Calculated properties

We ran GGA-PBEsol on LiIrS2 (space group P-3m1) and found that its frequency of the lowest Γ-point optical mode (negative values denote imaginary frequencies) is 174.2 cm^-1, its average κL at 300 K is 14.77 W/m-K, its basal-plane (⊥ c) lattice thermal conductivity at T = 300 K is 21.09 W/m-K, its c-axis κ_lat at 300 K is 2.131 W/m-K and its orientation-averaged phonon thermal conductivity at 300 K for isotopically pure material is 14.90 W/m-K.
When Mg2Zn2S3Te (space group R3m, #160) (+0.75% biaxial strain parallel to (0001)) is calculated with HSE06 hybrid DFT, the unit cell dimension a is 4.064 Å, the lattice constant c is 40.03 Å, the theoretical density is 3.507 g/cc, the mean nearest-neighbor separation is 2.428 Å, the shortest center-to-vertex distance in the Zn coordination polyhedron is 2.345 Å and the longest Zn bond length in the first coordination shell is 2.446 Å.
We ran r2SCAN+D3(BJ) on Hf4TiS6Se4 (space group P3m1, #156) and found that its frequency of the lowest Γ-point optical mode (negative values denote imaginary frequencies) is 12.95 cm^-1.
When Hf2TiZr6Ag3 (space group Cmmm) (+3% biaxial strain in the (001) plane) is calculated with GGA-PBEsol (remark: without LO-TO splitting), the highest phonon wavenumber at q = 0 (without LO–TO splitting) is 213 cm^-1.
We ran DFT-LDA on BaCaBiF (space group P4/nmm, #129) (remark: without LO-TO splitting) and found that its highest phonon wavenumber at q = 0 (without LO–TO splitting) is 225 cm^-1.
We ran r2SCAN+rVV10+SOC on K4CaSnSe2Te2 (space group Pm) and found that its direction-averaged hole mass mh (harmonic mean) is 1.419 m_e.
We ran MACE-MPA-0 (machine-learned potential) on Li2Nb2Se3O (space group P3m1, #156) and found that its volume is 16.5 Å3/atom.
We ran GGA-PBEsol on B2PSb (space group P-4m2, #115) ([110]–[001] shear strain: +3.38%) and found that its mean nearest-neighbor separation is 2.049 Å, its shortest center-to-vertex distance in the Sb coordination polyhedron is 2.196 Å and its longest Sb bond length in the first coordination shell is 2.222 Å.
When platinum is calculated with r2SCAN meta-GGA, the ρ(300 K) is 10.1 micro-ohm cm. Experimentally, Pt (Fm-3m) has a resistivity of 9.8 μΩ cm (annealed).
When Be4CdSSe4 (space group Imm2, #44) is calculated with GGA-PBEsol (remark: without LO-TO splitting), the highest phonon wavenumber at q = 0 (without LO–TO splitting) is 561 cm^-1.
We ran HSE06 hybrid DFT on InGa5PSb5 (space group P3m1, #156) (in the unit cell of InGa5PAs5) and found that its calculated Eg is 0.00 eV.
When fluorite calcium difluoride (ε_[110] = +1%, uniaxial) is calculated with HISS, the calculated Eg is 10.56 eV. Measurements on unstrained CaF2 (Fm-3m) find a band gap of 12.0 eV (298 K).
We ran r2SCAN meta-GGA on In2Al3As3P2 (space group Imm2, #44) (remark: without LO-TO splitting) and found that its highest phonon wavenumber at q = 0 (without LO–TO splitting) is 419 cm^-1.
We ran PET-OMat-S (machine-learned potential) on CaMgAgY (space group F-43m, #216) and found that its frequency of the lowest Γ-point optical mode (negative values denote imaginary frequencies) is 69.86 cm^-1.
We ran r2SCAN+SOC on Ti3Ta3C2N4 (space group P3m1, #156) and found that its formation energy is -1.32 eV per atom.
When ScGa3O6 (space group P-6m2, #187) is calculated with HSE06 hybrid DFT, the unit cell dimension a is 3.235 Å, the lattice constant c is 12.04 Å, the theoretical density is 5.328 g/cc and the mean nearest-neighbor separation is 1.981 Å.
When K2HgSiS2Se2 (space group C2, #5) is calculated with GGA-PBEsol, the calculated Eg is 1.01 eV.
We ran PBEsol+DMFT on NbS2IBr (space group P-1, #2) and found that its maximum long-time d-shell magnetic moment in the paramagnetic phase is 0.000 μ_B and its maximum instantaneous local moment of a d shell is 1.615 μ_B.
When TaWV2S8 (space group P3m1, #156) is calculated with DFT-LDA (remark: doubtful), the volume is 16.8 Å3/atom.
We ran PET-OMat-S (machine-learned potential) on Ca4Au4Sb3As (space group Imm2, #44) and found that its formation energy is -0.81 eV per atom.
We ran PET-OMat-S (machine-learned potential) on RbTlS2 (space group P-6m2, #187) (remark: without LO-TO splitting) and found that its highest phonon wavenumber at q = 0 (without LO–TO splitting) is 468 cm^-1.
We ran HSE06 hybrid DFT on LaCaAuAg (space group F-43m) and found that its volume is 26.2 Å3/atom.
We ran HSE06 hybrid DFT on MgBeGeSiAs4 (space group I-4, #82) (in the unit cell of MnBeGeSiAs4) and found that its calculated Eg is 1.48 eV.
When Mn6GaSn2Si3 (space group Cmmm, #65) is calculated with GGA-PBEsol, the N(E) within ~0.4 eV of EF is 0.897 states/eV per atom, the spin polarization near the Fermi level is -46.59 % and the largest local spin magnetic moment μ_spin is 1.631 μ_B.
When BeZnTe2 (space group P-4m2, #115) is calculated with PET-OMAD-S+D3(BJ) (machine-learned potential), the volume is 24.1 Å3/atom.
When ScIn3AlN5 (space group R3m, #160) (ε_[1-100] = +2%, uniaxial) is calculated with r2SCAN meta-GGA (remark: without LO-TO splitting), the highest phonon wavenumber at q = 0 (without LO–TO splitting) is 742 cm^-1.
We ran GGA-PBEsol on MgZn2S3 (space group Immm, #71) and found that its formation energy is -0.86 eV per atom.
We ran PET-OMat-S (machine-learned potential) on Ge5Si3 (space group P-4m2, #115) and found that its volume is 22.4 Å3/atom.
When CsVOBr2Cl2 (space group C2, #5) is calculated with WC, the formation energy is -1.57 eV per atom.
When WFe5 (space group P-62m) is calculated with EAM (force field) (remark: without LO-TO splitting), the highest phonon wavenumber at q = 0 (without LO–TO splitting) is 276 cm^-1.
We ran HSE12s on MoV4 (space group P-1, #2) and found that its calculated Eg is 0.00 eV.
We ran PET-OMat-S (machine-learned potential) on Hf3TiRh4Sb4 (space group P-43m, #215) (remark: without LO-TO splitting) and found that its highest phonon wavenumber at q = 0 (without LO–TO splitting) is 230 cm^-1.